- non-polar orthorhombic (Pbcn) HfO2 with Ba on 3.12% of the cation sites and W on 3.12% of the cation sites, stress-free, one quasi-random Hf30BaWO64 cell: r2SCAN (remark: not checked against measurements) shortest lattice parameter of the pseudocubic cell 4.922 Å, middle pseudocubic lattice parameter 5.236 Å, largest of the three pseudocubic cell lengths 5.749 Å
- reaction Pt(MeCp)(CH3)3* → Pt(cyclo[C(CH2)CHCHCHCH])(CH3)3* + H* on Pt(111): RPBE//rev-vdW-DF2 (remark: this method puts whole depositions too far uphill; an adsorbate's ring lies on the surface, and has nearly left its metal) ΔrE for separately adsorbed species -0.23 eV